Calculated properties

When the strontium palladium oxide SrPdO3 (C2/m) is calculated with r2SCAN (remark: without LO-TO splitting), the highest-frequency Γ mode without LO–TO splitting is 619 1/cm. When the titanium iridium germanide TiIrGe (P-6m2) (+1.5% [0001] uniaxial strain, lateral dimensions fixed) is calculated with PBEsol (remark: without LO-TO splitting), the highest-frequency Γ mode without LO–TO splitting is 263 1/cm. We ran HSE06 on CuIn2SnBi intermetallic (P3m1) (remark: without LO-TO splitting) and found that its highest-frequency Γ mode without LO–TO splitting is 154 1/cm. When GaSe (Pnnm) is calculated with r2SCAN (remark: without LO-TO splitting), the highest-frequency Γ mode without LO–TO splitting is 297 1/cm. In the lab, GaSe (ε, P-6m2) shows a highest zone-centre phonon of 308 cm⁻¹ (298 K, A1' mode, Raman).